Computed values

According to r2SCAN, CsThTa$_2$N$_5$ (P4/mmm) has a magnetic moment of 0.0 μB/atom.

At the r²SCAN+rVV10 level, Bi2MnO3F3 (P-1) (remark: the magnetic order is undecided) shows a magnetic moment of 0.4 μB/atom.

According to PBE, RhPd$_8$As (Cmcm) has a magnetic moment of 0.0 μB/atom.

According to r2SCAN, SrMgNiH$_4$ (P2$_1$3) has a magnetic moment of 0.0 μB/atom.

At the PBE level, Rb4Li2Y3H11 (I4mm) shows a magnetic moment of 0.0 μB/atom.

At the r²SCAN+rVV10 level, Si$_4$B$_2$O$_{11}$ (C2) shows a magnetic moment of 0.0 μB/atom.

At the r²SCAN+rVV10 level, ZnMnSbF$_7$ (P1) shows a magnetic moment of 0.0 μB/atom.

According to r2SCAN, V$_2$RhIr (Pmmm) has a magnetic moment of 0.0 μB/atom.

At the r2SCAN level, NbW$_8$Cr (R3m) shows a magnetic moment of 0.0 μB/atom.

At the r²SCAN+rVV10 level, SbTeI (P63mc) shows a magnetic moment of 0.0 μB/atom.

At the rev-vdW-DF2 level, PbBiO$_2$F (P3m1) shows a magnetic moment of 0.0 μB/atom.

At the r2SCAN level, LiRe2O6 (Immm) shows a magnetic moment of 0.0 μB/atom.

At the PBEsol level, NaLiBa$_2$F$_6$ (Fm$\bar{3}$m) shows a magnetic moment of 0.0 μB/atom.

According to r2SCAN, Zr$_3$InB (Pm$\bar{3}$m) has a magnetic moment of 0.0 μB/atom.

According to r2SCAN, LuOs (Pm$\bar{3}$m) has a magnetic moment of 0.0 μB/atom.

At the r2SCAN level, Li$_3$OsO$_4$ (I4/mmm) shows a magnetic moment of 0.0 μB/atom.

At the HSE06+D3 level, BI$_3$ (P6$_3$/m) shows a magnetic moment of 0.0 μB/atom.

According to r²SCAN+rVV10, KPaSe3 (Pm-3m) has a magnetic moment of 0.0 μB/atom.

According to HSE06, CuCoF$_6$ (R$\bar{3}$) has a magnetic moment of 0.2 μB/atom.

According to PBE, HfZnGa3 (P4/mmm) has a magnetic moment of 0.0 μB/atom.

At the r²SCAN+rVV10 level, YAg2BiSe4 (Cmm2) shows a magnetic moment of 0.0 μB/atom.

At the r²SCAN+U level, SrLaTiO$_4$ (Fmm2) shows a magnetic moment of 0.0 μB/atom.

At the r2SCAN level, Sc$_4$Os$_7$As$_6$ (Im$\bar{3}$m) shows a magnetic moment of 0.0 μB/atom.

According to r²SCAN+U, CdCrO$_3$ (Pnma) has a magnetic moment of 0.0 μB/atom.

According to HSEsol, AgBeSi$_3$P$_5$ (P1) has a magnetic moment of 0.0 μB/atom.

At the r²SCAN+U level, MnSiO$_3$ (Pbcn) shows a magnetic moment of 0.0 μB/atom.

According to HSE06, KNaSO$_4$ (I$\bar{4}$) has a magnetic moment of 0.0 μB/atom.

According to r2SCAN, LiIrF$_6$ (R$\bar{3}$) has a magnetic moment of 0.0 μB/atom.

According to r2SCAN, RbLu$_2$AsS$_2$ (P$\bar{3}$m1) has a magnetic moment of 0.0 μB/atom.

At the r²SCAN+D4 level, C2HO2NS2 (P-1) shows a magnetic moment of 0.0 μB/atom.

According to PBE, Li5Y2Al3Si4 (Immm) has a magnetic moment of 0.0 μB/atom.

At the r²SCAN+rVV10 level, Cs$_2$NiSe$_2$ (P$\bar{1}$) shows a magnetic moment of 0.0 μB/atom.